Calculated properties

Task: estimate the transition-state theory on rev-vdW-DF2//r²SCAN+rVV10 result for the reaction C4H9S* → C4H9* + S* at a full inhibitor layer of butanethiol (bound by BuSH → C4H9S* + ½ H2; 5.6 per nm²) on bare TiN(100) (1.78 nm² cell) (remark: r2SCAN+rVV10 missed its lab check on layers' densities and losses).
Answer: base-10 logarithm of the forward rate constant in s⁻¹ at 250 °C -9.6

Q: What does transition-state theory on ωB97M-V//r²SCAN+rVV10 give for the reaction C2H5O* → C2H4 + OH* at a full inhibitor layer of ethanol (bound by EtOH + OH* → C2H5O* + H2O; 3.4 per nm²) on amorphous MoO3 with 4.1 OH per nm² (a model of molybdenum's native oxide) (1.46 nm² cell) (remark: r2SCAN+rVV10 missed its lab check on layers' densities and losses; from a constrained structure, not a true saddle; one patch of a glass that a learned potential made; with estimated vibrations)?
A: The base-10 logarithm of the forward rate constant in s⁻¹ at 250 °C is -4.1.

Q: What does transition-state theory on HSE06-D3(BJ)//r²SCAN+rVV10 give for the reaction C7H5O2* + H* → C6H6 + CO2* at a full inhibitor layer of benzoic acid (bound by PhCOOH + NH2* → C7H5O2* + NH3; 4.3 per nm²) on a-Si3N4 with 4.3 NH2/nm² and 4.3 NH/nm² (1.16 nm² cell) (remark: r2SCAN+rVV10 missed its lab check on layers' densities and losses; its edge-sharing tetrahedra may be unusually reactive; one patch of a glass that a learned potential made; the slab has a lower form; with estimated vibrations)?
A: The base-10 logarithm of the forward rate constant in s⁻¹ at 250 °C is -25.1.

Q: What does transition-state theory on HSE06-D3(BJ)//r²SCAN+rVV10 give for the reaction C5H13O3Si* + H* → C5H14O3Si at a full inhibitor layer of trimethoxy(propyl)silane (bound by Si(nPr)(OMe)3 + H* → SiC5H13O2* + CH4O; 2.8 per nm²) on amorphous SiO2 surface with an OH density of 4.1 nm⁻² (1.45 nm² cell) (remark: r2SCAN+rVV10 missed its lab check on layers' densities and losses; a higher saddle may lie on the way; one patch of a glass that a learned potential made; the slab has a lower form; with estimated vibrations)?
A: The base-10 logarithm of the forward rate constant in s⁻¹ at 250 °C is -22.0.

Q: What does transition-state theory on HSE06-D3(BJ)//r²SCAN+rVV10 give for the reaction C4H7O2* + H* → C3H8 + CO2* at a full inhibitor layer of butanoic acid (bound by nPrCOOH + OH* → C4H7O2* + H2O; 5.0 per nm²) on amorphous HfO2 with 6.7 OH per nm² (1.19 nm² cell) (remark: r2SCAN+rVV10 missed its lab check on layers' densities and losses; one patch of a glass that a learned potential made; with estimated vibrations)?
A: The base-10 logarithm of the forward rate constant in s⁻¹ at 250 °C is -18.3.

Q: What does transition-state theory on rev-vdW-DF2//r²SCAN+rVV10 give for the reaction C4H10O3P* → C4H9* + HO3P* at a full inhibitor layer of butylphosphonic acid (bound by BuPO3H2 → PC4H10O3* + ½ H2; 5.9 per nm²) on bare Mo(110) (1.54 nm² cell) (remark: r2SCAN+rVV10 missed its lab check on layers' densities and losses; a lower path may exist; a structure isn't fully relaxed; other bonds change too; with estimated vibrations)?
A: The base-10 logarithm of the forward rate constant in s⁻¹ at 250 °C is -36.2.

Task: estimate the transition-state theory on HSE06-D3(BJ)//r²SCAN+rVV10 result for the reaction CHO2* + H* → H2 + CO2* at a full inhibitor layer of HCOOH (bound by HCOOH + OH* → CHO2* + H2O; 4.5 per nm²) on amorphous Al2O3 surface with an OH density of 7.2 nm⁻² (1.11 nm² cell) (remark: r2SCAN+rVV10 missed its lab check on layers' densities and losses; one patch of a glass that a learned potential made; the initial surface has a lower form; the slab has a lower form; with estimated vibrations).
Answer: base-10 logarithm of the forward rate constant in s⁻¹ at 250 °C -6.2

Task: estimate the transition-state theory on rev-vdW-DF2//r²SCAN+rVV10 result for the reaction C5H13O2Si* + H* → C3H8 + C2H6O2Si* at a full inhibitor layer of trimethoxy(propyl)silane (bound by Si(nPr)(OMe)3 + H* → SiC5H13O2* + CH4O; 1.6 per nm²) on amorphous Ta2O5 surface with an OH density of 4.7 nm⁻² (1.27 nm² cell) (remark: r2SCAN+rVV10 missed its lab check on layers' densities and losses; one patch of a glass that a learned potential made; the slab has a lower form; with estimated vibrations).
Answer: base-10 logarithm of the forward rate constant in s⁻¹ at 250 °C -2.8

Task: estimate the transition-state theory on optB88-vdW//r²SCAN+rVV10 result for the reaction C4H10O3P* → C4H9* + HO3P* at a full inhibitor layer of butylphosphonic acid (bound by BuPO3H2 → PC4H10O3* + H*; 3.8 per nm²) on bare C54-TiSi2(001) (1.57 nm² cell) (remark: r2SCAN+rVV10 missed its lab check on layers' densities and losses; the slab has a lower form; with estimated vibrations).
Answer: base-10 logarithm of the forward rate constant in s⁻¹ at 250 °C -14.2

Q: What does transition-state theory on HSE06-D3(BJ)//r²SCAN+rVV10 give for the reaction C4H9S* → C4H8 + S* + H* at a full inhibitor layer of butanethiol (bound by BuSH + OH* → C4H9S* + H2O; 2.7 per nm²) on amorphous TiO2 surface with an OH density of 4.1 nm⁻² (1.46 nm² cell) (remark: r2SCAN+rVV10 missed its lab check on layers' densities and losses; one patch of a glass that a learned potential made; with estimated vibrations)?
A: The base-10 logarithm of the forward rate constant in s⁻¹ at 250 °C is -9.2.

Q: What does transition-state theory on HSE06-D3(BJ)//r²SCAN+rVV10 give for the reaction C2H5O* → C2H4 + O* + H* at a full inhibitor layer of ethanol (bound by EtOH + OH* → C2H5O* + H2O; 3.4 per nm²) on amorphous WO3 with 4.1 OH/nm² (model of the native oxide on W) (1.46 nm² cell) (remark: r2SCAN+rVV10 missed its lab check on layers' densities and losses; a lower path may exist; may be too low, as electrons probably enter the slab's coarsely sampled conduction band; one patch of a glass that a learned potential made; with estimated vibrations)?
A: The base-10 logarithm of the forward rate constant in s⁻¹ at 250 °C is -3.7.

Q: What does transition-state theory on rev-vdW-DF2//r²SCAN+rVV10 give for the reaction 2 CH3SO3* → C2H6SO3* + SO3* at a full inhibitor layer of methanesulfonic acid (bound by MeSO3H → CH3SO3* + ½ H2; 5.4 per nm²) on bare Cu(111) (1.48 nm² cell) (remark: r2SCAN+rVV10 missed its lab check on layers' densities and losses; with estimated vibrations)?
A: The base-10 logarithm of the forward rate constant in s⁻¹ at 250 °C is -3.6.